Computed values

crystal, symmetry, case, theory, remark, result
gas-phase dissociation 1-C4H8⁺ → CH3CHCHCH2 + H⁺, -, parent molecule: 1-butene, ωB97M-V//ωB97X-D3(BJ), not checked against measurements, dissociation energy at 0 K 7.69 eV
non-crystalline SiO2 with 4.1 surface OH groups per square nanometer, -, "reaction O-H* + MoCl5 → O-MoCl4* + HCl at a full inhibitor layer of trimethoxy(phenyl)silane (bound by SiPh(OMe)3 + H* → SiC8H11O2* + CH4O; 2.1 per nm²), 1.45 nm² cell, gas at 10 Pa", transition-state theory on HSE06-D3(BJ)//r2SCAN+rVV10, not checked against measurements; an unconfirmed saddle; one patch of a glass that a learned potential made; the slab has a lower form; with estimated vibrations, "log10 of the net rate per site in s⁻¹ at 250 °C, ignoring competing reactions -2.6; log10 of the net rate per site in s⁻¹ at 400 °C, ignoring competing reactions -2.2; log10 of the net rate per site in s⁻¹ at 550 °C, ignoring competing reactions -2.0"
single Cl-for-Al substitution 2.1 Å under the mixed Al–Ru termination of RuAl(110), -, -, BEEF-vdW on rescaled rev-vdW-DF2 geometries, the same calculation in rev-vdW-DF2 missed its lab check on pure metals, "E_sub (Cl from HCl(g) − ½H2(g), Al to Al(s)) 5.02 eV; segregation energy relative to the equivalent site 4.2 Å below the surface (negative if this site is favored) -0.13 eV"
the gas-phase dissociative electron attachment e⁻ + Fe(CO)3(NH3) → Fe(CO)3⁻ + NH3, -, -, B2GP-PLYP-D3(BJ)//ωB97X-D3(BJ), not checked against measurements; spin-contaminated; a ground state's spin is unsure, thermodynamic threshold energy at 0 K -0.63 eV
Al-substituted Hf site in an a-HfO2 stack with TiN(001) electrodes on both sides and 5.2 more O per square nanometre, -, "3.1 Å from the electrode's outer plane at interface 1, in the amorphous HfO2, at a site bonded to 1 N + 7 O, 8.6×10¹³ per cm²", r2SCAN meta-GGA, one site in one model; the defect moves or rebonds away from this site; includes a wider rearrangement of the stack; not checked against measurements, "E^f with the electron chemical potential at the electrode Fermi level, referred to elemental fcc Al and hcp Hf 1.95 eV"
non-crystalline HfO2 with 6.7 surface OH groups per square nanometer, -, "full inhibitor layer of 1,2-ethanedithiol (bound by ethanedithiol + OH* → C2H5S2* + H2O), 1.19 nm² cell, 3.3 molecules per nm²", r2SCAN+rVV10, one patch of a glass that a learned potential made; the full layer is unfavourable at 200 °C and 100 Pa, vacuum-aligned highest occupied level of the slab -5.27 eV; conduction band minimum of the slab relative to vacuum -1.70 eV
gaseous PH(tBu), -, name: (tert-butyl)hydridophosphorus, PBE0-D3(BJ)//ωB97X-D3(BJ), not checked against measurements, IE_v 8.60 eV; adiabatic ionisation potential (AIP) for forming the rearranged cation 6.66 eV; electron affinity at the fixed neutral geometry 0.88 eV; electron affinity (adiabatic) 0.97 eV; anion vertical electron detachment energy (VEDE) 0.99 eV
amorphous phase of In-Ga-Zn-O with 1:1:2 cation stoichiometry, -, "O atom (bonded to 1 In and 2 Zn; 3.98 Å from the defect) at interstitial H (charge -1; as a hydroxyl; nearest metals Ga at 2.5 Å, In at 2.7 Å, Ga at 2.8 Å, In at 3.0 Å and Zn at 3.1 Å)", r2SCAN meta-GGA, "such values missed their lab check; a learned potential made the glass; the structure isn't a minimum in HSE06; metals trap two of the electrons, and in HSE06 such forms are almost never as stable as charge +1; includes a lasting rearrangement of the glass; the sign means little, as η is near 1", ¹⁷O quadrupole coupling constant (C_Q) 5.02 MHz; quadrupolar asymmetry 0.95
monoclinic WAl4, No. 8, -, optB88-vdW//rev-vdW-DF2, not checked against measurements, harmonic formation free energy at 200 °C -0.153 eV per atom; harmonic formation free energy at 300 °C -0.149 eV per atom; harmonic formation free energy at 400 °C -0.145 eV per atom
wurtzite GaN co-doped with Mg (12.5% of cation sites) and Si (12.5% of cation sites), -, "stress-free, one quasi-random Ga36Mg6Si6N48 cell", r2SCAN+rVV10, not checked against measurements, thickness coupling coefficient kt² 2.2 %
Al(CH3CH(CH2)CH3)Cl2* decomposition to Al(CH3CH(CH2)CH3)Cl* + Cl* over the Al/Sc-terminated (111) surface of Al3Sc, -, -, r2SCAN+rVV10//rev-vdW-DF2, this method puts whole depositions too far uphill, "reaction energy E_rxn, non-interacting separate adsorbates -0.22 eV"
gaseous TiBr4, -, name: titanium tetrabromide, r2SCAN-D4//ωB97X-D3(BJ), not checked against measurements, AIE 10.17 eV; electron affinity at the fixed neutral geometry 2.09 eV; electron affinity (adiabatic) 2.58 eV; anion vertical electron detachment energy (VEDE) 2.80 eV
gas-phase reaction Ca(OMe)2 → Ca(OMe) + OMe, -, -, PBE0-D3(BJ), not checked against measurements, enthalpy of bond dissociation at 298 K 372.8 kJ mol⁻¹; entropy of reaction at 298 K and 1 bar 141 J/(mol K)
amorphous Ga2O3, -, "O atom (neighbours Ga at 1.86 Å (which has 4 O), Ga at 1.91 Å (4 O), Ga at 2.03 Å (5 O); 3.89 Å from the defect) at interstitial H (charge -1; as H on metal; nearest metals Ga at 1.6 Å, Ga at 1.9 Å, Ga at 2.8 Å, Ga at 2.9 Å and Ga at 2.9 Å)", LAK ΔSCF on r2SCAN geometries, "not checked against measurements; a learned potential made the glass; usually not the lowest form at this charge; without the cell's charged background, about 0.2 eV higher per unit of positive charge", O 1s BE shift vs. mean O BE of the defect-free film -0.24 eV
wurtzite Al0.67Sc0.33N in which Si replaces 2.08% of the cations and C replaces 2.08% of the anions, -, "stress-free, one quasi-random Al31Sc16SiCN47 cell, single domain", r2SCAN meta-GGA, not checked against measurements, C11 313 GPa; C12 149 GPa; C13 131 GPa; C33 214 GPa; C44 104 GPa
low-density non-crystalline InGaZnO4 (mass density 5.24 g/cm³), -, "Ga atom (bonded to 5 O; 2.46 Å from the defect) at interstitial H (charge +1; as a hydroxyl; nearest metals Ga at 2.4 Å, Ga at 2.5 Å, Ga at 2.5 Å, Ga at 2.6 Å and Zn at 2.8 Å)", r2SCAN meta-GGA, "not checked against measurements; a learned potential made the glass; without the cell's charged background, about 0.2 eV higher per unit of positive charge; with the core hole its sign may differ", "initial-state gallium 1s core-electron binding energy minus its mean value in the film without defects -0.17 eV; Ga 1s BE shift (initial state only, same atom, defective minus pristine) 0.39 eV"
H2PO4⁻-promoted hydrolytic scission of the Si–N bond of the Si3N4 model cluster Si(NH2)2F-NHSiH3 in water, -, "3 further explicit waters, etchant at 1 mol/L, associative path", ωB97M-V/C-PCM//B3LYP-D4, this method missed its lab check, "Gibbs free energy of the reactant complex relative to the separated reactants at 25 °C 17.1 kJ mol⁻¹; activation free energy from the separated reactants to the first transition state (Si–O bond formation) at 25 °C 39.3 kJ mol⁻¹; Gibbs energy change from the separated reactants to the first intermediate (adduct) at 25 °C 25.8 kJ mol⁻¹; G_rel of intermediate 2 (adduct, 25 °C, reference: reactants at infinite separation) 24.7 kJ mol⁻¹; free energy of adduct intermediate IM3 with respect to the isolated reactants at 25 °C -24.2 kJ mol⁻¹; Gibbs free energy change at 25 °C from the separated reactants to transition state 4 (H-transfer step) -12.0 kJ mol⁻¹"
ZrSi2, Cmcm, "randomly placed Si vacancies, 11.8 per 100 lattice sites, or 18% of the Si sites", DFT (PBEsol), -, closest Zr···Zr contact 3.15 Å; shortest Zr–Si distance 2.60 Å; closest Si···Si contact 2.33 Å
silicon (100)-(2×1) with a single hydrogen on each dimer atom, -, "etch step (*Si)SiCl3 → *SiCl + SiCl2(g) (SiCl2 leaving; once the site has reacted with 2 HCl), 1.18 nm² cell", HSE06-D3(BJ)//r2SCAN+rVV10, r2SCAN+rVV10 missed its lab check on desorption, E_rxn to the isolated products 2.07 eV; desorption energy of the gaseous reaction product 0.52 eV
zinc telluride, -, "As-for-Te substitution (AsTe), in the growth that favours it most, with chemical potentials relative to the elements of -0.2 eV for As and -0.87 eV for Te", r2SCAN+rVV10 with HSE06 band edges, not checked against measurements, formation energy E_f of the defect with charge +1 for a Fermi level at the top of the valence band 1.44 eV; formation energy E_f of the defect with charge -1 for a Fermi level at the top of the valence band 1.04 eV; defect formation energy E^f for a mid-gap Fermi level -0.12 eV
orthorhombic barium monogermanide, No. 63, "r2SCAN structure, axes c < a < b", DFT (PBEsol), -, areal ballistic conductance for transport normal to the (111) plane 0.167 ×10¹⁵ S/m²
AlB2-type tantalum diboride, No. 191, "averaged over orientations, single crystal with fully diffuse surfaces", r2SCAN with spin–orbit coupling + a Boltzmann size-effect model, not checked against measurements; its bulk resistivity comes from a calculation that missed its lab check; the phonons aren't converged, "line resistivity at 295 K (5 nm CD, aspect ratio 1) 24.8 uOhm cm; line resistivity at 295 K (10 nm CD, aspect ratio 1) 18.6 uOhm cm; line resistivity at 295 K (20 nm CD, aspect ratio 1) 15.6 uOhm cm; line resistivity at 295 K (50 nm CD, aspect ratio 1) 13.8 uOhm cm"
gaseous SiF2(OSiMe3)⁻, -, "singlet, anion of: difluoro(trimethylsiloxo)silicon", ωB97X-D3(BJ), -, Hirshfeld charge of the central Si atom 0.00 e; minimum Hirshfeld atomic charge q(F) -0.29 e; maximum F partial atomic charge (Hirshfeld) -0.28 e; Hirshfeld charge on the trimethylsiloxo ligand -0.42 e
aqueous cleavage of the Si-O bond of Si(C3H7)(OH)2-OSiH3 (a cluster model of a low-k film or a silane's monolayer) by acid hydrolysis with H3O⁺, -, "3 further explicit waters, etchant at 1 mol/L, associative path", ωB97M-V/C-PCM//B3LYP-D4, "this method missed its lab check; probably too high, as the hydronium must stay beside the bond", "ΔG‡(25 °C, largest rise from reactants or any earlier minimum) 89.4 kJ mol⁻¹; log10 of the Eyring rate constant per bond (s⁻¹) at 25 °C and 1 M etchant -2.9"
amorphous In-Ga-Zn oxide (In:Ga:Zn = 5:1:6), -, "O atom (neighbours Ga at 1.88 Å (which has 4 O), Zn at 1.95 Å (3 O), Zn at 2.10 Å (5 O), In at 2.14 Å (5 O); 2.62 Å from the defect) at an O vacancy (charge +1; the missing O was bonded to 1 In, 1 Ga and 2 Zn; nearest metals Zn at 1.8 Å, Zn at 1.8 Å, In at 2.6 Å, Ga at 2.9 Å and Zn at 3.5 Å)", HSE06 on r2SCAN geometries, a learned potential made the glass; it may ionize in a larger cell; this form is never the stable one in HSE06, N_s↑ − N_s↓ in the atom's PAW sphere 0.007 electrons; p-projected spin density integrated over the atomic PAW sphere 0.036 electrons
the reaction CH3NH* → CH3* + NH* on Ir(111), -, -, harmonic transition-state theory on RPBE//rev-vdW-DF2, -, "log10 k_fwd (s⁻¹) at 200 °C -5.0; log10 k_fwd (s⁻¹) at 300 °C -1.8; log10 k_fwd (s⁻¹) at 400 °C 0.5; 300 °C reverse rate constant per site at unit coverages, log10(k/s⁻¹) -5.5"
H-terminated Si(001)-(2×1), -, "reaction Ge2H6(g) + H* → GeH3* + GeH4(g) (exchange with a surface group; the molecule's Ge atom gives one of its own H atoms to the leaving group, and takes the surface's) at a surface Ge atom next to Ge, 2.36 nm² cell", ωB97M-V//r2SCAN+rVV10, not checked against measurements, E_ads of the unreacted molecule (negative = bound) -0.49 eV; E_rxn (separated products vs. separated reactants) -0.29 eV; reaction energy excluding product desorption (separated reactants to adsorbed products) -0.57 eV; energy cost of desorbing the gaseous product from the surface 0.28 eV
"tetragonal (P42/nmc) phase of Hf0.5Zr0.5O2 doped with Ga on 18.8% of cation sites, with 4.69% of the O sites vacant for charge compensation", -, "stress-free, one quasi-random Hf13Zr13Ga6O61 cell", r2SCAN+rVV10, "the tetragonal cell is distorted, and is tetragonal only on average", "Q_Bader(Ga), mean 2.00 e; Q_Bader(Hf), mean 2.73 e; Q_Bader(Zr), mean 2.68 e; Q_Bader(O), mean -1.35 e"
(100)-oriented orthorhombic hafnium monosilicide surface, No. 62, "outer planes as cut: Si/Si/Hf/Hf at depths of 0.0/0.6/1.5/2.5 Å, axes: 6.9 × 3.8 × 5.2 Å", optB88-vdW//rev-vdW-DF2, not checked against measurements, surface energy (at mid-range chemical potentials) 2.0 J/m²
amorphous phase of In-Ga-Zn-O with 2:2:1 cation stoichiometry, -, "In atom (neighbours O at 2.12, 2.16, 2.21, 2.41, 2.50 and 2.55 Å; H at 1.92 Å; nearest metal Ga at 2.97 Å; 1.92 Å from the defect) at interstitial H (charge -1; as H on metal; nearest metals In at 1.9 Å, In at 2.0 Å, Ga at 2.8 Å, Ga at 3.0 Å and In at 3.3 Å)", r2SCAN meta-GGA, "not checked against measurements; a learned potential made the glass; usually not the lowest form at this charge; without the cell's charged background, about 0.2 eV higher per unit of positive charge; with the core hole its sign may differ", "initial-state indium 1s core-electron binding energy minus its mean value in the film without defects 0.15 eV; In 1s BE shift (initial state only, same atom, defective minus pristine) -0.07 eV"
clean Rh(111), -, "C atom (bonded to O and Co, and to Rh of the surface; one of 2 alike) of intact adsorbed dicobalt hexacarbonyl tert-butylacetylene, coverage 1.01 per nm²", r2SCAN on r2SCAN+rVV10 geometries, "at best metastable, as a reacted form is lower", "ground-state q_Bader(C) 0.77 e; net Bader charge of the core-ionized carbon atom, core-hole charge included 0.07 e; gain in QTAIM electron population of the adsorbate due to the core hole (exaggerates the charge transfer) 1.07"
the reaction CH3CH* → CH3* + CH* on Al-terminated θ-CuAl2(001), -, -, RPBE//rev-vdW-DF2, not checked against measurements, "reaction energy E_rxn, non-interacting separate adsorbates -0.19 eV"